fluorinated (1̄11)-oriented slab of monoclinic ZrO₂ with 18.0 × 10¹⁴ fluorine atoms per cm², reaction Zr* + 4 F* + THF(g) → Zr vacancy + ZrF4(THF)(g) at a top Zr atom (originally bonded to 6 F; already out on the surface, 6.4 Å from its lattice site), in a rebuilt form of the surface, 1.33 nm² cell by ωB97M-V//r²SCAN+rVV10 (remark: not checked against measurements; the surface has many rebuilt forms, and lower ones may exist; the surface is metastable, as it has a lower form) → energy of the overall reaction per atom removed 1.50 eV